DFT results

At the r2SCAN+U level, Mn2CrCl6 (C2/m, #12) shows a formation energy of -1.53 eV/atom.
At the HSEsol level, Na2AuP (Cmcm) shows a volume of 21.1 Å³/atom.
At the r2SCAN+U level, Mn3CrO6 (Ibca, #73) shows a largest atomic moment of 3.43 μB, a magnetisation of 1.68 T, a size of the spin polarisation at Fermi level of 100 % and a lead of parallel spins over the best other order of 7 meV per magnetic atom.
According to DFT-r2SCAN, In6RuO12 (R-3, #148) has a volume of 12.2 Å³/atom.